First-principles data

a 6-atom Al cluster on Mo(110), unreacted with the surface | r²SCAN+rVV10 (remark: this method missed its lab check) | energy of the heaped or upright form less the flat-lying form: 1.15 eV
(101) surface of α-cristobalite SiO2 with 4.9 Q³ silanols/nm², gain peak (mostly the O-H stretch of hydrogen-bonded OH bonded to Si) in the infrared difference spectrum (after less before, reacting groups only, field normal to the surface, 20 cm-1 line width) of the step O-HfCl3* + N2H4 → O-HfCl2(NHNH2)* + HCl (earlier: HfCl4 binds at O-H and loses Cl as HCl), 1.6 nm² per periodic cell | r²SCAN+rVV10 (remark: such values missed their lab check in r2SCAN+rVV10; the product may have lower forms) | vibrational frequency in the harmonic approximation: 3273 1/cm
vapor-phase elimination of atomic Br from CHBr2 to give CHBr | r²SCAN-D4//ωB97X-D3(BJ) (remark: not checked against measurements; a ground state's spin is unsure) | energy required to break the bond at T = 0 K: 3.16 eV
gas-phase dissociative ionization e⁻ + PMe2(NCO) → PMe(NCO) + CH3⁺ + 2 e⁻ | B2GP-PLYP-D3(BJ)//ωB97X-D3(BJ) (remark: not checked against measurements) | 0 K thermochemical limit for the reaction: 12.72 eV
the reaction cyclo[C(CH2CH3)(SiI)CHCHCHCH]* → (EtCp)* + SiI* on Si-terminated CoSi2(111) | RPBE//rev-vdW-DF2 (remark: not checked against measurements) | ΔE of reaction with adsorbates at infinite separation: -0.58 eV
monoclinic (P21/c) Hf0.5Zr0.5O2 with La on 12.5% of the cation sites and F on 6.25% of the anion sites, stress-free, one quasi-random Hf14Zr14La4O60F4 cell | r²SCAN+rVV10 | beta angle of the monoclinic unit cell: 98.6 degrees | crystal volume per cation-sublattice site: 36.40 Å3
zincblende gallium(III) phosphide (No. 216), V_P–V_Ga pair, charge -3, spin 1/2, about Cs symmetry, nucleus: P with 4 Ga at 2.35 to 2.41 Å, 2.41 Å from the atom with the most spin | HSE06 | atomic spin population (Voronoi partitioning): 0.059 electrons | s contribution to the site's PAW-sphere spin magnetisation: 0.007 electrons | spin-up minus spin-down p occupation in the atom's PAW sphere: 0.021 electrons | d-orbital spin population in the atom's PAW sphere: 0.003 electrons
cobalt monosilicide (No. 198), substrate-free layer, 0.76 nm thick, parallel to the (111) plane, 12 atomic layers thick, inequivalent surfaces, Co termination on top, cleaved 0.71 Å above the next Si plane, current in the [10-1] direction at 300 K | r²SCAN (remark: not checked against measurements; magnetic here, unlike the bulk, perhaps spuriously; functionals differ widely on its moments) | G_ball/W: 1.80 G₀/nm | G_ballistic/A: 0.183 ×10¹⁵ S/m² | ballistic conductance per area normalized to the bulk value: 2.78 | (σ/τ)/(σ/τ)_bulk at equal constant τ: 3.61 | majority-spin fraction of the ballistic conductance: 59 %